Formula; Space group; Theory; Result
TaAu; P4/nmm, no. 129; r2SCAN; "Au–Au nearest-neighbor distance 2.87 Å; Ta–Ta nearest-neighbor distance 2.87 Å"
CsClF6; R-3m, no. 166; r2SCAN; "nearest-neighbour Cl–F distance 1.80 Å; nearest-neighbour Cs–F distance 3.23 Å"
Ba3Zn2In; P4/mmm; r2SCAN; "nearest-neighbour Ba–Zn distance 3.55 Å; nearest-neighbour Ba–In distance 3.65 Å"
C24H26O6S2; P-1, no. 2; r2SCAN+rVV10; "nearest-neighbour H–O distance 1.02 Å; nearest-neighbour C–H distance 1.08 Å; nearest-neighbour C–O distance 1.23 Å; C–C nearest-neighbor distance 1.39 Å; nearest-neighbour O–S distance 1.52 Å"
Ca6PtAg; Amm2; r2SCAN; "nearest-neighbour Ca–Pt distance 2.93 Å; nearest-neighbour Ca–Ag distance 3.12 Å"
GaSnBiTe; R3m, no. 160; r2SCAN+rVV10; "nearest-neighbour Ga–Sn distance 2.61 Å; nearest-neighbour Ga–Te distance 2.74 Å; nearest-neighbour Sn–Bi distance 2.87 Å"
Pr6Fe13Tl; I4/mcm; r2SCAN; "Fe–Fe nearest-neighbor distance 2.43 Å; nearest-neighbour Pr–Fe distance 3.11 Å; nearest-neighbour Pr–Tl distance 3.41 Å"
Zr3Mn8Al; Cm, no. 8; r2SCAN; "Mn–Mn nearest-neighbor distance 2.45 Å; nearest-neighbour Mn–Al distance 2.85 Å; nearest-neighbour Zr–Mn distance 2.89 Å"